Calculated properties

formula & symmetry & case & functional & remark & minimum optical phonon frequency ω_min at the Γ point (imaginary modes negative) [cm-1] \\
\hline
Co4Pd3Ni3 & P3m1 & - & EAM (force field) & - & 33.42 \\
Nb2FeIr & P4/mmm & - & PBEsol & - & 115.4 \\
BeCdSi2As4 & I-4 & - & PBEsol & - & 70.61 \\
RbCuSe & P63/mmc & - & PET-MAD-S 1.6 (machine-learned potential) & - & 49.37 \\
Zr4HfVN6 & C2/m & - & PET-OMat-S (machine-learned potential) & - & 113.5 \\
RhPt3 & Pm-3m & under biaxial strain of -1.2% in the (001) plane & PBEsol & - & 129.8 \\
SnPtSSe3 & Cm & - & PET-OMAD-S+D3(BJ) (machine-learned potential) & doubtful: it relaxed to a cell whose proportions differ from the given one's by over 8% & 81.62 \\
ZrCoNi6 & P4/mmm & - & EAM (force field) & - & 108.8 \\
MoIrCu2Al2 & Fmm2 & - & PET-OMat-S (machine-learned potential) & - & 80.62 \\
Co4CuAl5 & P4/mmm & - & PBEsol & - & 102.3 \\
RuCu3Al4 & P4/mmm & - & MACE-MPA-0 (machine-learned potential) & - & 85.71 \\
Au7Cu & Cmmm & - & PBEsol & - & 40.79 \\